We ran r2SCAN on Ga solute atom at an Zn lattice site, coherent TB on (111), in ZnSe (F-43m, cubic) (rotational twin, charge state +1) and found that its Bader charge of Ga at the site nearest the fault plane is 1.11 e, its d_NN(Ga), site closest to fault plane is 2.436 Å, its QTAIM charge of Ga at a site remote from the fault is 1.11 e and its distance between Ga and its closest neighboring atom, far from the fault is 2.434 Å.

We ran CCSD(T)//ωB97X-D3(BJ) on gaseous MoO2ClI (name: chloroiododioxomolybdenum) (remark: not checked against measurements; includes a large, rough spin-orbit shift) and found that its adiabatic ionization potential is 10.04 eV.

When a free-standing (001) film of 10 cation layers cut from rutile (P42/mnm) TiO2 (2×2 cell, with 4 HCl taken up on each face per 84 Å² cell) is calculated with r2SCAN+rVV10 (remark: not checked against measurements), the interlayer spacing between cation layers 1 and 2 (numbered from the surface, averaged over both faces) is 1.206 Å, the interlayer spacing between cation layers 2 and 3 (numbered from the surface, averaged over both faces) is 1.724 Å, the interlayer spacing between cation layers 3 and 4 (numbered from the surface, averaged over both faces) is 1.268 Å, the interlayer spacing between cation layers 4 and 5 (numbered from the surface, averaged over both faces) is 1.677 Å and the interlayer spacing between cation layers 5 and 6 (numbered from the surface, averaged over both faces) is 1.286 Å.

We ran r2SCAN on the F_O-V_O complex in baddeleyite-type HfO2 (lowest-energy configuration for each charge state) (remark: not checked against measurements) and found that its charge-state transition level (0/1−) referenced to the VBM is 4.54 eV, its ∂(ε(0/-1) − E_VBM)/∂P is 11 meV/GPa and its rate of change with pressure of E_C − E_T for the (0/-1) level is -6 meV/GPa.

We ran PBE0-D3(BJ)//ωB97X-D3(BJ) on the reaction TiCl3Br(g) + e⁻ → TiCl2Br(g) + Cl⁻(g) (remark: not checked against measurements) and found that its thermodynamic energy threshold E_thr at 0 K is 0.28 eV.

When O_i in Ru (P63/mmc, hexagonal) (lowest-energy site, O coordinated by 4 Ru, relative to gas-phase O2) is calculated with r2SCAN (remark: this method missed its lab check on heats of solution), the energy of solution ΔE_sol (ZPE not included) is 1.15 eV and the E_sol (with ZPE) is 1.23 eV.

We ran HSE06 on r2SCAN geometries on an O atom (neighbours Ga at 1.82 Å (which has 3 O), Ga at 1.90 Å (6 O), In at 2.16 Å (6 O); 3.12 Å from the defect) at an O vacancy (charge +1; the missing O was bonded to 2 In and 2 Ga; nearest metals Ga at 1.7 Å, In at 2.0 Å, In at 2.4 Å, Ga at 2.5 Å and Ga at 3.4 Å) in amorphous indium gallium oxide with an atomic In:Ga ratio of 1:2 (remark: a learned potential made the glass; this form is never the stable one in HSE06) and found that its s-orbital spin population in the atom's PAW sphere is 0.003 electrons and its p-projected spin density integrated over the atomic PAW sphere is 0.043 electrons.

When the gas-phase dissociative electron attachment e⁻ + SnH2(OMe) → SnH(OMe)⁻ + H is calculated with PBE0-D3(BJ)//ωB97X-D3(BJ) (remark: not checked against measurements), the thermodynamic energy threshold E_thr at 0 K is 0.53 eV.

When a C atom (bonded to 2 H and 2 C, and to Mo of the surface) of intact adsorbed butanal on uncovered (110) face of molybdenum (surface coverage 0.89 nm⁻²) is calculated with PBEsol ΔSCF on r2SCAN+rVV10 geometries (remark: not checked against measurements), the core-level C 1s binding-energy shift (relative to C bonded to 2 H and 2 C in gaseous butanal, 1.50 and 1.52 Å from its heavy neighbours, after adding the adsorbate-free surface's work function) is -1.33 eV.

When the F_O-N_O complex in ZrHfO4 (Pc, monoclinic) (atomically ordered alloy, global-minimum geometry for each charge state q) is calculated with DD-r2SCAN (remark: the supercell may bias an open shell's anisotropy; not checked against measurements), the biaxial strain coefficient of the formation energy ((001) plane, tensile strain positive) in charge state -1, Fermi energy at the valence-band maximum is -52 meV/% and the slope of defect formation energy vs. tensile strain, uniaxial stress along [100], charge -1, Fermi level at the valence band edge is 30 meV/%.

We ran PBEsol ΔSCF on r2SCAN+rVV10 geometries on a surface O atom (bonded to Si, and to W of the adsorbate; accepting an H bond from O; 0.3 Å above the adsorbate-free surface's top heavy atom) beside reacted W(NtBu)2(NMe2)2 (turned into C12H31N4W (with H from the slab, on O)) on α-quartz SiO2(0001) surface at a geminal hydroxyl coverage of 9.7 nm⁻² (surface coverage 0.70 nm⁻²) (remark: its lab check passed, but had no case like this; other products may be lower) and found that its binding energy E_b of the oxygen 1s level with respect to the vacuum level of the surface without adsorbates (calibrated to one measured line) is 536.33 eV and its O 1s chemical shift referenced to the substrate's own O 1s line is -1.65 eV.

We ran r2SCAN on an O vacancy in a stack of amorphous Ta2O5 between TiN(001) electrodes with 5.2 more O per nm² (2.0 Å from the electrode's outer plane at interface 1, at a site bonded to 1 Ta + 1 Ti, 8.6×10¹³ per cm²) (remark: one site in one model; not checked against measurements) and found that its defect formation energy at the electrode Fermi level, referenced to O2 molecules is 4.06 eV, its ΔE for O scavenging from this site into an inner N site of the electrode, displaced N towards or into the interface (negative if favourable) is 4.22 eV, its scavenging energy for moving this site's O into an existing N vacancy in the electrode (negative = favourable) is -0.66 eV and its energy change on moving this site's O atom to the closer interface (negative if energetically favorable) is 2.56 eV.

We ran optB88-vdW//r2SCAN+rVV10 on the reaction [C2H6N]* + HfCp2Cl2 → Cl* + [C2H6N]Hf(C5H5)2Cl (HfCp2Cl2 = dichlorobis(cyclopentadienyl)hafnium) at a full inhibitor layer of bis(dimethylamino)dimethylsilane (bound by SiMe2(NMe2)2 → SiC4H12N* + C2H6N*; 1.3 per nm²) on clean (110) facet of W (surface cell area 1.48 nm²) (remark: not checked against measurements; from a constrained structure, not a true saddle) and found that its transition-state energy relative to the separated reactants is 1.18 eV and its surface reaction barrier starting from the adsorbed state is 1.71 eV.

When the Σ29 (730)[001] symmetric tilt grain boundary in rock-salt TiN is calculated with PBEsol + Landauer transport (remark: the same calculation in r2SCAN missed its lab check on pure metals' clean boundaries), the areal resistance is 1.59 fΩ m², the electron reflection coefficient R (mean) is 65.7 % and the Landauer–Büttiker conductance per unit area is 0.4139 ×10¹⁵ S/m².

When Al3Zr (I4/mmm) (0.2 at.% excess Al, D023 structure) is calculated with r2SCAN + dilute-defect thermodynamics (remark: this method missed its lab check on diffusion in compounds; a lower path may exist), the E_a = E_f + E_m for diffusion in the ab plane mediated by Al antisite-vacancy pairs at 300 °C, effective value is 3.41 eV and the Q_eff for basal-plane diffusion via divacancies at 300 °C, E_f + E_m is 4.24 eV.

When Cu_Ta in Ta3N5 (Cmcm, orthorhombic) (occupying 8f with 6 N neighbours at an average 2.09 Å) is calculated with G₀W₀@r2SCAN + r2SCAN relaxation energies (remark: less sure for a partly filled d or f shell; not converged with the cell's size; not checked against measurements), the charge-state transition level (2+/1+) referenced to the VBM is 0.99 eV.

We ran HSE06 ΔSCF on r2SCAN geometries on Os_Si in β-Si3N4 (P63/m, hexagonal) (charge 0, atom: Si with 4 N at 1.69 to 1.75 Å, 3.0 Å from the defect) (remark: such values missed their lab check; the frozen core may make Si's shifts 10 to 20% too large) and found that its ΔBE(Si 2p) vs. defect-free bulk is -0.34 eV.

We ran r2SCAN+rVV10 on Ti_i in AlIn3As4 (P-43m, cubic) (atomically ordered alloy) and found that its Q_Bader(Ti), q = +4 is 1.50 e, its Q_Bader(Ti), q = +3 is 1.38 e, its Q_Bader(Ti), q = +2 is 1.23 e and its Q_Bader(Ti), q = +1 is 1.03 e.

We ran r2SCAN on an In atom (bonded to 5 O; 3.79 Å from the defect) at interstitial H (charge -1; as H on metal; nearest metals In at 1.9 Å, In at 1.9 Å, In at 2.6 Å, In at 2.6 Å and In at 3.8 Å) in am-In2O3 (remark: not checked against measurements; a learned potential made the glass; usually not the lowest form at this charge; without the cell's charged background, about 0.2 eV higher per unit of positive charge; with the core hole its sign may differ) and found that its initial-state chemical shift of the In 1s binding energy from its mean in the defect-free film is 0.14 eV and its initial-state In 1s core-level binding energy shift relative to the same atom in the defect-free structure is -0.24 eV.

We ran HSE06 (relaxed in HSE06) on (H2)_i in a-InZnO (In:Zn = 1:5) (averaged over sites neighbouring voids) (remark: a learned potential made the glass; not checked against measurements) and found that its minimum energy barrier for a single hop from H2 to one H on a metal atom plus a hydroxyl, charge 0 is 0.47 eV and its lowest activation barrier ΔE‡ for single-step H2 migration (charge 0) is 0.69 eV.

We ran HSE06 on r2SCAN geometries on an O atom (bonded to 1 In and 2 Ga; 3.42 Å from the defect) at interstitial H (charge -1; as a hydroxyl; nearest metals Ga at 2.6 Å, Ga at 2.6 Å, In at 2.8 Å, Ga at 3.1 Å and Ga at 3.1 Å) in amorphous In-Ga oxide (In:Ga = 1:5) (remark: such values missed their lab check; a learned potential made the glass; metals trap two of the electrons, and in HSE06 such forms are almost never as stable as charge +1) and found that its ¹⁷O NMR quadrupolar coupling parameter C_Q is 6.51 MHz.

We ran PBE0-D3(BJ)//ωB97X-D3(BJ) on the gas-phase DEA reaction AsHI + e⁻ → AsI⁻ + H (remark: not checked against measurements) and found that its thermodynamic energy threshold E_thr at 0 K is 1.24 eV.

We ran r2SCAN on Rh-site In at the (111) ISF in Rh (Fm-3m, cubic) (remark: not checked against measurements) and found that its segregation energy at the site closest to the fault plane (negative = bound) is -0.137 eV.

We ran rev-vdW-DF2 on the reaction Ti(CH3)* + H* → Ti* + CH4* on Si-terminated C49-TiSi2(021) (axes a < c < b) (remark: this method puts whole depositions too far uphill) and found that its reaction energy for separately adsorbed reactants and products is 0.19 eV.

We ran PBEsol ΔSCF on r2SCAN+rVV10 geometries on a C atom (bonded to H, C and N; 1.0 Å above the adsorbate-free surface's top heavy atom) of intact adsorbed imidazole on a-Al2O3 functionalized with OH at 7.2 groups/nm² (surface coverage 0.90 nm⁻²) (remark: not checked against measurements; one small patch, and a learned potential made the glass; the surface is metastable, as it has a lower form) and found that its core-level C 1s binding-energy shift (relative to C bonded to H, C and N in gaseous imidazole, 1.37 and 1.37 Å from its heavy neighbours) is 0.53 eV.

We ran harmonic transition-state theory on r2SCAN+rVV10//rev-vdW-DF2 on the reaction CH3OH* → CH3O* + H* on Al-terminated RuAl(100) (remark: the same calculation in rev-vdW-DF2 missed its lab check on barriers) and found that its log10 k_f(200 °C) in s⁻¹ is 10.3, its log10 k_f(300 °C) in s⁻¹ is 10.7, its log10 k_f(400 °C) in s⁻¹ is 11.0, its base-10 logarithm of the per-site reverse rate constant in s⁻¹ at 300 °C and unit coverages is 3.8 and its log10 of the reaction probability per incident gas molecule at 300 °C is 0.0.

We ran HSE06 on P_Sn in α-SnO and found that its r_min(P–O), charge state q = +1 is 1.63 Å and its displacement of P from the lattice site in charge state +1 is 0.60 Å.

We ran HISS on O vacancy in low-density a-InGaZnO4 (density 5.53 g/cm³) (mean over sites, E_F = E_CBM, vs. ½O2) (remark: a learned potential made the glass; not checked against measurements; some of its traps are shallow in r2SCAN, and may ionise in a larger cell) and found that its defect formation energy, q = 0 is 3.77 eV.

When interstitial H in amorphous In-Zn oxide (In:Zn = 1:2) is calculated with HSE06 (relaxed in HSE06) (remark: a learned potential made the glass; not checked against measurements; the RPA puts such levels lower in energy), the standard deviation across samples of the (+1/-1) charge transition level, using the most stable site for each charge state (hydride only for charge -1) is 0.09 eV.

When gaseous As(NH2)3 (name: triaminoarsine) is calculated with r2SCAN-D4//ωB97X-D3(BJ) (remark: not checked against measurements), the vertical IE is 8.55 eV and the adiabatic ionization potential is 7.83 eV.

When the gas-phase reaction Hf(NEtMe)(OMe)3 → Hf(NHMe)(OMe)3 + C2H4 is calculated with transition-state theory on ωB97M(2)//PBE0-D3(BJ) (remark: not checked against measurements), the base-10 logarithm of the high-pressure limiting rate constant (in s⁻¹) at 200 °C is -18.4, the base-10 logarithm of the high-pressure limiting rate constant (in s⁻¹) at 300 °C is -12.9 and the base-10 logarithm of the high-pressure limiting rate constant (in s⁻¹) at 400 °C is -9.0.

When Cl⁻ formation from gaseous AlCl(OH) by electron-induced ion-pair dissociation, leaving Al(OH)⁺ is calculated with PBE0-D3(BJ)//ωB97X-D3(BJ) (remark: not checked against measurements), the thermodynamic energy threshold E_thr at 0 K is 8.47 eV.